DFT results

When Ba$_{2}$LuInO$_{5}$ [Cm] is calculated with HSE06, the excess enthalpy over a mechanical mixture of C2/m Ba$_{2}$Lu$_{2}$O$_{5}$ and C2/m Ba$_{2}$In$_{2}$O$_{5}$ is 0.859 meV per atom.